With rev-vdW-DF2//r2SCAN+rVV10, we obtain for RuCp2 adsorbed on dried amorphous SiO2, with strained, exposed Si and 1.4 free OH per nm² (coverage 0.69 per nm², intact) (remark: the same calculation in r2SCAN+rVV10 missed its lab check; one small patch, and a learned potential made the glass; the surface is metastable, as it has a lower form) an E_ads (negative for stable adsorption) of -0.70 eV.

Calculations on the reaction ZrCl4 → ZrCl3* + Cl* on amorphous HfO2 with 6.7 OH/nm² (1.19 nm² cell) with r2SCAN+rVV10 (remark: one patch of a glass that a learned potential made) yield a dTS(Zr–O) of the bond formed in the reaction of 2.05 Å, a dTS(Cl–Hf) of the bond formed in the reaction of 2.76 Å, a dTS(Zr–Cl) of the bond cleaved in the reaction of 3.60 Å and a lower bound on the imaginary frequency along the reaction coordinate at the transition state of 71 1/cm.

With RPBE//rev-vdW-DF2, we obtain for the reaction NH3* → NH2* + H* on Si-terminated TiSi(210) (axes b < c < a) an activation energy from the adsorbed reactant of 1.34 eV and an ETS − E(gas-phase reactant) of 0.57 eV.

Calculations on the V_O–V_O center in alpha-alumina in R-3c, no. 167 (charge -1, spin 1/2, about Ci symmetry, nucleus: Al with 6 O at 1.84 to 1.98 Å, 5.52 Å from the atom with the most spin, mean of 2 alike) with DD-PBE0 on HSE06 geometries (remark: the isotropic part lacks core polarization) yield a ²⁷Al Fermi contact coupling A_iso of 14.7 MHz and an axial part b of the aluminum-27 hyperfine interaction (A∥ = A_iso + 2b) of 0.65 MHz.